DFT results

formula & symmetry & system & functional & remark & result \\
\hline
Pd5Pt3Si & Imm2, no. 44 & - & r2SCAN meta-GGA & - & volume 15 Å³ per atom \\
Pd2CoCuIn8 & I4/mmm, no. 139 & - & DFT-LDA & doubtful & energy of mixing from PdCoIn4 and PdCuIn4 in the P4/mmm structure -7.682 meV/atom \\
Al3NP2 & P3m1, no. 156 & neutral N vacancy (4-fold site), 36-atom cell & r²SCAN0 & doubtful & calculated widest gap near the Fermi level 0.981 eV \\
BaCaZnBi2(100) & Cmc2_1, no. 36 & 4.8 Å film & r2SCAN meta-GGA & - & surface energy 0.6 J/m² \\